With r2SCAN+rVV10, we obtain for Tl4Pm3ErS8 [R-3m] an effective mass of electrons of 0.99 m₀.

With r²SCAN, we obtain for K$_{2}$Hg(NO$_{3}$)$_{2}$ [C2/m] a conduction-band mass along the layers of 2.3 m₀, a DOS effective mass m$_{d}$* of the conduction band of 2.0 m₀, an effective conduction band density of states (300 K) of 7.2e+19 cm⁻³, an energy distance from the lowest conduction band to the next of 0.49 eV, a m$_{h}$ of 3.2 m₀ and a hole eff. mass (in-plane) of 2.3 m₀.

Calculations on Ti$_{5}$Mn$_{4}$In [P4/mmm] with r²SCAN yield an average imaginary part of the interband relative permittivity (800–2500 nm) of 36.

Calculations on C3H7CoNO7 [P212121] with r2SCAN+U+rVV10 yield a compression modulus of 21 GPa.